DFT results

formula	theory	remark	lowest-barrier direction's hop activation energy [eV]	exchange diffusion barrier with a surface atom [eV]
single W atom adsorbed on a pseudomorphic Cu bilayer on Rh(111)	r2SCAN+rVV10	not checked against measurements; the adatom is metastable, as it's lower once it enters or rearranges the surface; it's partly embedded in the top layer; the program warned about an electronic state; functionals disagree on its spin; the slab's magnetism may be an artefact; the added element's arrangement is assumed	0.193	0.245